crystal; space group; case; theory; result; measured
rhombohedral germanium telluride; -; temperature: 300; r²SCAN+rVV10; lattice thermal conductivity along c at 300 K by the Boltzmann equation in r2SCAN 2.74 W/(m K); thermal conductivity 3 W/(m K) (300 K, lattice part)
Zr3C2Br2; P-3m1; -; r²SCAN, from the optical spectrum; plasma energy of the free electrons 2.54 eV; -